According to DFT-r2SCAN, Zr<sub>3</sub>TiO<sub>8</sub> (-211) [P-1, no. 2] has a surface energy σ of 1.23 J/m².